crystal & symmetry & case & functional & remark & result \\
\hline
the gas-phase dissociation GeH2(OMe2) → GeH(OMe2) + H & - & - & r2SCAN-D4//ωB97X-D3(BJ) & not checked against measurements & bond dissociation energy at 0 K 2.93 eV \\
CH$_{3}$NHCH$_{2}$* on W(110) & - & - & RPBE//rev-vdW-DF2 & the same calculation in rev-vdW-DF2 missed its lab check & formation energy (against CH4(g), NH3(g) and H2(g)) 1.73 eV \\
clean c-TaN(100) substrate, distorted, after SiH$_{2}$ adsorption & - & molecular adsorption, coverage 0.65 nm⁻² & r2SCAN+rVV10 & the thin slab distorts; the surface is metastable, as it has a lower form; a bond of the surface opens & shortest bond from adsorbate Si to surface Ta 2.79 Å; shortest bond from adsorbate H to surface Ta 2.00 Å; shortest bond from adsorbate Si to surface N 1.68 Å; largest change in Si-H bond length on adsorption 0.088 Å \\
CCOH* on Ru(0001) & - & - & rev-vdW-DF2 & this method missed its lab check & formation energy (against CH4(g), H2O(g) and H2(g)) 2.47 eV \\
gallium sesquioxide & C2/m, no. 12 & isostructural with β-Ga2O3, a > c > b, 104° between a and c, shear plane (100), shear direction [010], remaining stresses relaxed & DFT-r2SCAN & past the first instability in r2SCAN & shortest Ga-O distance (among the unstrained crystal's neighbours, at the highest stress) 1.83 Å; longest Ga-O distance (among the unstrained crystal's neighbours, at the highest stress) 2.23 Å \\
diamond (carbon) & - & O on a lattice site ($\mathrm{O_{C}}$), ground-state structure at each charge state q & DFT-HSE06 & the spin is unsure & transition level above the valence band top at a hydrostatic volume change of -1.5% (0/-1) 4.145 eV; transition level above the valence band top at a hydrostatic volume change of +1.5% (0/-1) 4.095 eV; transition level above the valence band top at -2% biaxial strain in the (001) plane in the most favourable orientation (0/-1) 3.913 eV; transition level above the valence band top at +2% biaxial strain in the (001) plane in the most favourable orientation (0/-1) 3.750 eV; transition level above the valence band top at -1% strain under uniaxial stress along [110] in the most favourable orientation (0/-1) 4.054 eV; transition level above the valence band top at +1% strain under uniaxial stress along [110] in the most favourable orientation (0/-1) 4.027 eV \\
the reaction MoO(OH)* + H* → MoO* + H2O* on Si-terminated tetragonal MoSi2(112) & - & - & harmonic transition-state theory on optB88-vdW//rev-vdW-DF2 & the same calculation in rev-vdW-DF2 missed its lab check on barriers; the saddle is only one stage's, and another may be higher; DFT didn't follow the whole path & log10 of the forward rate constant in s⁻¹ (200 °C, per site at unit coverages) -4.1; log10 of the forward rate constant in s⁻¹ (300 °C, per site at unit coverages) -1.2; log10 of the forward rate constant in s⁻¹ (400 °C, per site at unit coverages) 0.8; log10 of the backward rate constant in s⁻¹ (300 °C, per site at unit coverages) 10.0 \\
rutile TiO2 & P42/mnm & interstitial H next to interstitial H, charge +2, C1 symmetry, local vibrational mode: the 2nd highest of 4, mainly a stretch of O-H & DFT-r2SCAN & the perfect host has unstable modes in r2SCAN; the neighbours' giving way would lower it by roughly 2% & anharmonic fundamental wavenumber (along this mode alone) 3271 cm-1; anharmonic first-overtone wavenumber 6296 cm-1; anharmonic fundamental wavenumber (with D in place of H) 2426 cm-1; anharmonic H/D wavenumber ratio 1.348; anharmonic change of the wavenumber (from the harmonic one) -6.3 % \\
interstitial Mo solute atom in hydrogenated amorphous silicon carbonitride SiCN:H (39% H) & - & +3 charge state, Fermi level at the middle of the gap, averaged over supercells using the most stable site in each & PBEsol on r2SCAN geometries & not checked against measurements; the glass is a bond-switching model; the glass settled further in some cells; this method may prefer other sites & solution energy (against bulk Mo) 7.59 eV; solution energy (against a free Mo atom) 0.47 eV \\
gaseous c-C4H8 & - & name: cyclobutane & binary-encounter-Bethe (BEB) theory on Hartree-Fock orbitals with an ωB97M-V threshold & not checked against measurements & electron-impact ionization rate coefficient (Maxwellian electrons, kT = 2 eV) 1.8e-16 m³/s; electron-impact ionization rate coefficient (Maxwellian electrons, kT = 3 eV) 1.7e-15 m³/s; electron-impact ionization rate coefficient (Maxwellian electrons, kT = 5 eV) 1.2e-14 m³/s; electron-impact ionization rate coefficient (Maxwellian electrons, kT = 10 eV) 6.9e-14 m³/s \\
Ge(100)-(2×1), with one Cl on each dimer atom & - & - & r2SCAN+rVV10 & a thin slab's edges, which may be those of its other face & valence band maximum relative to the vacuum level -6.38 eV; conduction band minimum relative to the vacuum level -5.09 eV \\
pyrrole adsorbed on bare α-MoO3(010) & - & molecular adsorption, coverage 0.77 nm⁻² & r2SCAN+rVV10 & the gap nearly closes, so it's sensitive to the cell and method & net Bader charge on the adsorbate 0.34 e; vacuum level shift on adsorption -0.79 eV; magnitude of the adsorbate's Hirshfeld spin moment 0.32 μB \\
BaPd2P2 & P4/mmm & r2SCAN structure & r2SCAN with spin–orbit coupling & - & product ρλ of resistivity and mean free path (constant mean free path, along a) 18.5 ×10⁻¹⁶ Ω m²; product ρλ of resistivity and mean free path (constant mean free path, along c) 37.5 ×10⁻¹⁶ Ω m²; product ρλ of resistivity and mean free path (constant mean free path, from the conductivity's mean over directions) 22.2 ×10⁻¹⁶ Ω m² \\
molybdenum & Im-3m, no. 229 & (100) cleavage, cut across the 1.58 Å interlayer gap & PBEsol on rescaled r2SCAN geometries & not checked against measurements; may be of another magnetic state & relaxed work of separation (both faces together, in the 1×1 cell) 7.18 J/m²; rigid work of separation (both faces together, unrelaxed) 7.75 J/m²; peak traction (in rigid separation, estimated at r2SCAN's peak opening) 43.1 GPa \\
Si(001)-2x1 with a chemisorbed H layer & - & band of the Si-H stretch of SiH2 bonded to two Si (the lower in wavenumber of 2 such; one mode per cell) at the reacting site before the step H* + H* → H2(g) (with both atoms from the first of two neighbouring top atoms that aren't dimerised (SiH-H and GeH-H); each site atom also has an outer H), computational cell 2.4 nm² in area & rev-vdW-DF2 & - & mean length of the stretching bonds 1.505 Å \\
AlF$_{2}$I on Al-terminated Al$_{3}$Ta(110) & - & - & detailed balance with unit sticking on optB88-vdW//rev-vdW-DF2 & the same calculation in rev-vdW-DF2 missed its lab check on binding energies & log10 of the desorption rate constant in s⁻¹ (200 °C) -8.6; log10 of the desorption rate constant in s⁻¹ (300 °C) -4.1; log10 of the desorption rate constant in s⁻¹ (400 °C) -0.9 \\
a free-standing (011) film of 8 cation layers cut from polar orthorhombic (Pca21) HfO2 & - & polar axis c, with 1 HCl taken up on each face per 37 Å² cell & one-shot HSE06 on r2SCAN+rVV10 orbitals and geometries & not checked against measurements; includes the effect of the field from its faces' net charge; it may have no barrier to the lower form; rough, as the bare film leaves this phase; only metastable & energy change from the bare film (per HCl taken up, negative if favorable) -1.342 eV \\
zinc-blende GaAs & F-43m & Sb on As's site, neutral & HSE06 (partly with r2SCAN force constants) + T-matrix and Boltzmann transport & the same calculation in r2SCAN missed its lab check & lattice thermal conductivity at 300 K (1e17 defects/cm³) 46.2 W/(m K); lattice thermal conductivity at 300 K (1e18 defects/cm³) 46.1 W/(m K); lattice thermal conductivity at 300 K (1e19 defects/cm³) 44.9 W/(m K); lattice thermal conductivity at 300 K (1e20 defects/cm³) 37.6 W/(m K); lattice thermal conductivity at 300 K (1e21 defects/cm³) 21.2 W/(m K) \\
dissociative electron attachment to gas-phase MoF$_{5}$(SH) yielding MoF$_{4}$(SH)⁻ + F & - & - & r2SCAN-D4//ωB97X-D3(BJ) & not checked against measurements & thermochemical threshold energy at 0 K 0.86 eV \\
gaseous TiClI & - & name: chloroiodotitanium & ωB97X-D3(BJ) & - & zero-point energy 0.044 eV \\
Ag adatom on free-standing single-layer 1H-MoS$_{2}$ containing three empty S columns about one ring & - & at the top of the penetration barrier & r2SCAN+rVV10 & - & distance from the sheet's mid-plane 0.00 Å; Bader charge of Ag -0.52 e; Hirshfeld moment of Ag 0.18 μB; net spin moment 3 μB; shortest Ag-Mo distance 2.50 Å; deformation energy of the sheet 2.66 eV \\
elementary step SiHI$_{2}$* + * → SiI$_{2}$* + H* on Mo$_{3}$Si(110) with Si termination & - & - & RPBE//rev-vdW-DF2 & - & activation barrier from the adsorbed reactant 0.47 eV \\
OH-terminated α-cristobalite SiO$_{2}$(101) bearing 4.9 single Si–OH groups per square nanometer & - & O atom (in C6H15HfO3; bonded to C and Hf; one of 2 alike) of the adsorbed product of the step O-Hf(OiPr)3* + H2O → O-Hf(OH)(OiPr)2* + iPrOH (earlier: Hf(OiPr)4 monomer binds at O-H and loses OiPr as iPrOH), at a coverage of 0.61/nm² & r2SCAN+rVV10 & the product may have lower forms & bond length O-C 1.42 Å; bond length O-Hf 1.91 Å; height above the adsorbate-free surface's top heavy atom 2.5 Å \\
Al at the Rh/TiN coincidence phase boundary with (111) planes facing each other and N-terminated TiN & - & one solute atom per 1.00 nm², with TiN strained -0.4% and -0.4% to fit a 16:13 surface-cell match at 13.9° rotation & DFT-r2SCAN & not checked against measurements; an idealized interface, with no sites tried inside the TiN; the host has moments that may be an artifact & free-surface segregation energy from a substitutional site in bulk Rh (negative if bound) (solute on the TiN fracture surface) 0.00 eV \\